Calculations on the initial uptake of (cyclopentadienyl)tris(dimethylamido)hafnium with no inhibitor on bare Cu(111) versus hydroxylated rutile SnO2(110), with 4.7 terminal OH and 4.7 bridging OH per nm² (partial pressure of the precursor: 10 Pa) with transition-state theory on r²SCAN+rVV10 (no better than guessing on published processes) (remark: this method missed its lab check on sticking probabilities; first steps on ideal surfaces, not a film's selectivity; this approach missed its lab check on selectivity; uptake on Cu(111) may be too high; uptake on SnO2 may be too high) yield a log10(R_Cu(111)/R_SnO2) for uptake at 150 °C of 0.0, a log10(R_Cu(111)/R_SnO2) for uptake at 250 °C of -0.1 and a log10(R_Cu(111)/R_SnO2) for uptake at 350 °C of -0.8.